{"formula": "monoclinic C2H4Sb4", "sg": "No. 14", "xc": "LDA", "remark": "doubtful: it includes the strain energy of another functional's geometry", "heat of formation [eV/atom]": 0.70}
{"formula": "tetragonal Sr5Pd", "sg": "No. 123", "xc": "SevenNet-0 (machine-learned potential)", "heat of formation [eV/atom]": -0.19}
{"formula": "rhombohedral MgBe4SSe4", "sg": "No. 160", "case": "+3% isotropic strain within the (10-10) plane", "xc": "PBE0", "theoretical lowest direct bandgap [eV]": 4.079}
{"formula": "monoclinic BaCa5O6", "sg": "No. 12", "case": "+3% isotropic strain within the (001) plane", "xc": "rigid-ion Morse (force field)", "E(ε) − E(0) [meV atom⁻¹]": 11.73, "avg. in-plane stress (+ = tension) [GPa]": 4.123}
{"formula": "MoRu2Ni", "sg": "P4/mmm", "case": "+0.8% uniaxial strain along [100]", "xc": "OFR2", "near-Fermi-level density of states (DOS, window half-width ≈ 0.2 eV) [states/eV per atom]": 0.671, "avg. Fermi velocity v_F [10⁵ m/s]": 4.549}
{"formula": "orthorhombic ScTi2As", "sg": "No. 63", "xc": "PBEsol", "polycrystalline longitudinal sound velocity [km/s]": 6.038, "isotropic aggregate V_S [km/s]": 3.266, "Debye characteristic temperature from elastic data [K]": 418.7}
{"formula": "tetragonal LaAgPb2Al", "sg": "No. 119", "xc": "PET-OMat-S (machine-learned potential)", "cell volume per atom [Å3/atom]": 27.0}
{"formula": "Sr2ZrBiO6", "sg": "P21/c", "case": "-0.75% uniaxial strain along [010]", "xc": "MACE-MPA-0 (machine-learned potential)", "E(ε) − E(0) [meV atom⁻¹]": 0.396, "σ (uniaxial, tension positive) [GPa]": -1.109}